Calculated properties

tin(II) tungstate in #15; HSE06; theoretical band-gap energy: 3.75 eV [lab value: SnWO4 (β (cubic), P213): band gap = 2.7 eV (direct, approximate)]
NaNbTeS in #186; HSE06; theoretical band-gap energy: 0.91 eV